compound & system & theory & remark & log10 of the equilibrium fractional coverage by the intact molecule at 250 °C, ignoring reactions \\
\hline
non-crystalline HfO$_2$ with 6.7 surface OH groups per square nanometer & GaCl3 adsorbed on a full inhibitor layer of (dimethylamino)trimethylsilane (bound by SiMe3(NMe2) + H* → SiC3H9* + C2H7N; 2.5 per nm²), less one molecule per cell,, at a gas pressure of 10 Pa, in a 1.19 nm² simulation cell & transition-state theory on HSE06-D3(BJ)//r2SCAN+rVV10 & not checked against measurements; one patch of a glass that a learned potential made; with estimated vibrations & 0.0 \\